Calculated properties

Formula	Space group	System	Functional	Remark	Result
carborundum	P6$_3$mc, no. 186	O interstitial at the Si-core 90° basal Shockley partial dislocation, 4H polytype, Burgers vector 1/3⟨1-100⟩, line along ⟨11-20⟩, glide plane (0001), core structure: glide set, with the double-period reconstruction, one defect per 12.3 Å of line	DFT-r2SCAN	-	nearest-neighbor distance of O at the dislocation core, charge state 0 1.58 Å; Löwdin Q(O), core site, charge state 0 -0.82 e; core-centre distance of the minimum-energy site, charge 0 1.3 Å; excess Voronoi volume, in the undecorated dislocation core, of the lowest-energy site for defect charge 0 5.8 %
bare monoclinic ZrO2(-111)	-	F atom (bonded to C; one of 3 alike) of intact adsorbed CF3COOH, coverage 0.75 per nm²	r²SCAN+rVV10	at best metastable, as a reacted form is lower; a bond of the surface opens	fluorine–carbon bond length 1.34 Å; vertical distance above the highest heavy atom of the adsorbate-free surface 2.6 Å
InP	F-43m	interstitial Li at the P core of the Lomer edge dislocation, Burgers vector 1/2⟨110⟩, line along ⟨110⟩, glide plane (001), core structure: 5/7 ring, one defect per 16.7 Å of line	HSE06 on r²SCAN geometries	not checked against measurements; the crystal between the cell's cores is strongly sheared	lowest-formation-energy charge state in the dislocation core, E$_F$ at midgap 1 e; equilibrium charge state q in the bulk for E$_F$ = E$_{VBM}$ + E$_g$/2 1 e
gaseous Ru(CO)(N2)	-	name: carbonyl(dinitrogen)ruthenium	binary-encounter-Bethe (BEB) theory on G0W0 levels//ωB97X-D3(BJ)	not checked against measurements	peak total electron-impact ionisation cross-section 13.7 Å²; electron energy at the peak of the ionisation cross section 79 eV
clean (-111) face of HfO$_2$ in the monoclinic phase	-	surface Hf atom (bonded to 6 O, and to N of the adsorbate; 0.9 Å below the adsorbate-free surface's top heavy atom) beside the adsorbed product of the step SiH2(NEt2)2 → SiH2(NEt2)* + NEt2*, adsorbed at a surface density of 0.76 × 10¹⁴ per cm²	HSE06 ΔSCF on r²SCAN+rVV10 geometries	its lab check passed, but had no case like this; the product may have lower forms; less sure for a transition metal in a compound	Hf 4f7/2 relative binding energy (substrate line set to zero) 0.35 eV
Si-doped InAlP$_2$ (P-4m2, 1.4×10²¹ cm⁻³, 12.5% of Al sites substituted)	-	ordered alloy, neutral dopants in a periodic supercell, undoped r2SCAN lattice parameters, without SOC	HSE06 on r²SCAN geometries	not checked against measurements	number of conduction-band electrons per donor 1; calculated intrinsic band gap of the host material 2.266 eV
hydroxylated α-cristobalite SiO$_2$(101) (single silanols, 4.9 OH/nm²)	-	C atom (bonded to H, 2 C and Ga; one of 3 alike) of intact adsorbed Ga(iPr)3, adsorbed at a surface density of 0.61 × 10¹⁴ per cm²	r²SCAN+rVV10	-	carbon–hydrogen bond length 1.10 Å; C–C bond length 1.53 Å; carbon–gallium bond length 2.00 Å; vertical distance above the highest heavy atom of the adsorbate-free surface 2.8 Å
a-InGaO (In:Ga = 2:1)	-	O atom (bonded to 3 In and 1 Ga at 2.01 to 2.24 Å), melt-quench model no. 4, without defects	HSE06 on r²SCAN geometries	such values missed their lab check; a learned potential made the glass	¹⁷O quadrupolar coupling constant C_Q -2.51 MHz